| formula | space group | system | functional | remark | surface energy [J/m2] |
|---|---|---|---|---|---|
| Bi3FeMo2O12 | C2/c | (100) surface | r2SCAN+U | - | 0.50 |
| Ba2CaIrO6 | Fm-3m | (100) surface | r2SCAN | may be polar | 1.15 |